Calculations on NaNb4In in P4/nmm, tetragonal with r2SCAN+rVV10 yield a rigidity modulus of 25 GPa and a tensile modulus of 66 GPa.

Calculations on a KPt4Si4(100) slab in I422, tetragonal with r2SCAN meta-GGA yield an electron work function of 3.26 eV.

With r2SCAN+rVV10, we obtain for Li3MgGa4O7N in Cm, monoclinic a ΔHf of -2.05 eV per atom.

With r2SCAN meta-GGA, we obtain for La2ScGaO6 in P2_1/c, monoclinic a mean atomic volume of 12.6 Å^3/atom.

Calculations on Pd3Ti2Ta2O12 in C2/m, monoclinic with r2SCAN+U yield a weight fraction released as O2 in the first step of 5.0 %.

With r2SCAN meta-GGA, we obtain for LiMg2InF8 in P2/c, monoclinic a ρ of 4.01 g/cc, an E_hull (compound itself excluded from the hull) of 22 meV/atom and an E_coh of 4.57 eV per atom.

Calculations on a CoNi2B3(131) slab in Cmcm, orthorhombic with r2SCAN meta-GGA (remark: on (131), next to B and Ni) yield a r2SCAN dissociative adsorption energy of NH3 (adjacent fragments) of -1.27 eV.

With r2SCAN meta-GGA, we obtain for ThSnGe in Cmcm, orthorhombic a ΔHf of -0.66 eV per atom.

With r2SCAN+rVV10, we obtain for CaY5Si6Te18 in P1 a bulk modulus of 25 GPa.

With r2SCAN meta-GGA, we obtain for InGaW6Te6 in Pm a computed VBM–CBM gap of 0.00 eV.

Calculations on Pd6AsS in Pmc2_1, orthorhombic with HSEsol yield a ρ of 10.24 g/cc and an E_hull (compound itself excluded from the hull) of 47 meV/atom.

Calculations on YBi2Te4 in R-3m, rhombohedral with r2SCAN+rVV10 yield a ρ of 6.91 g/cc, an E_hull (compound itself excluded from the hull) of 136 meV/atom, an E_coh of 3.39 eV per atom and a D(EF) of 0.56 per eV per atom.